Computed values

Formula  Case  Method  Remark  Standard deviation of per-atom O 1s binding-energy shifts in the initial-state approximation [eV]  Lowest initial-state O 1s core-level shift (CLS) with respect to the mean binding energy [eV]  Largest positive deviation of the initial-state O 1s core-electron binding energy (CEBE) from its mean over the atoms [eV]
amorphous In-Ga-Zn oxide (In:Ga:Zn = 5:1:6)  90 O atoms, defect-free, quenched sample 5  r2SCAN meta-GGA  not checked against measurements; a learned potential made the glass  0.34  -0.65  0.97
a-GaZnO (Ga:Zn = 2:1)  96 O atoms, quenched structure 3, no defects  r2SCAN meta-GGA  not checked against measurements; a learned potential made the glass  0.43  -1.10  1.07